We ran PBEsol ΔSCF on r2SCAN+rVV10 geometries on a surface O atom (bonded to 3 Hf, and to Ta of the adsorbate; 1.2 Å below the adsorbate-free surface's top heavy atom) beside intact adsorbed TaF5 on hydroxylated monoclinic HfO2(-111) surface (2.3 terminal OH/nm², 2.3 bridging OH/nm²) (coverage 0.76 per nm²) (remark: its lab check passed, but had no case like this; partly dissociated, with a bond stretched by over 18%; a bond of the surface opens) and found that its core-level O 1s binding energy (from the vacuum level of the adsorbate-free surface, calibrated to one measured line) is 535.99 eV and its core-level O 1s binding-energy shift (relative to the substrate's own line) is 0.64 eV.
When a surface O atom (bonded to Si, and to Si of the adsorbate; accepting an H bond from O; 0.1 Å above the adsorbate-free surface's top heavy atom) beside the adsorbed product of the step O-SiH(NMe2)2* + O3 → O-Si(NMe2)2(OOOH)* (earlier: SiH(NMe2)3 binds at O-H and loses NMe2 as HNMe2) on OH-terminated α-cristobalite SiO2(101) bearing 4.9 single Si–OH groups per square nanometer (coverage 0.61 per nm²) is calculated with r2SCAN ΔSCF on r2SCAN+rVV10 geometries (remark: its lab check passed, but had no case like this; the product may have lower forms), the core-level O 1s binding energy (from the vacuum level of the adsorbate-free surface, calibrated to one measured line) is 538.16 eV, the core-level O 1s binding-energy shift (relative to the substrate's own line) is 0.18 eV, the initial-state part of the O 1s shift (relative to the substrate's own line) is 0.26 eV and the final-state (screening) part of the O 1s shift (relative to the substrate's own line) is -0.08 eV.